DFT results

| Compound | Space group | Case | Functional | ¹⁷O quadrupolar coupling constant CQ [MHz] | Site spin magnetisation (Voronoi-cell integration) [electrons] |
|---|---|---|---|---|---|
| monoclinic HfO2 | P21/c | vanadium (V, which isn't a vacancy) on Hf's site, charge 0, spin 1/2, about C1 symmetry, nucleus: O with 1 V at 1.95 Å and 2 Hf at 2.05 to 2.06 Å, 1.95 Å from the atom with the most spin | r²SCAN on HSE06 geometries | -2.37 | 0.002 |